First-principles data

HSE gives a neutral Oᵢ center in WLiFrO₄ [I-4, tetragonal] (28-atom supercell) a calculated largest energy gap near the Fermi level of 3.474 eV, a calculated gap between the highest occupied and lowest unoccupied levels of 2.569 eV, a M_tot per cell of 2 μB and a maximum site-projected spin moment of 1.529 μB.
TM gives Y substituting for Mg in wolframite-type MgWO4 [P2/c] (1 in 4) a M_tot per cell of 1 μB and a maximum site-projected spin moment of 0.521 μB.
HSE predicts that the (010) surface of Ti5C4O [Immm] (8.5 Å film) has a density of states N(E) averaged over approximately EF ± 0.2 eV of 0.145 states/eV per atom.
HSE gives the (101) surface of CaPb [P4/mmm] (11.2 Å film) (remark: doubtful) a density of states N(E) averaged over approximately EF ± 0.2 eV of 0.433 states/eV per atom.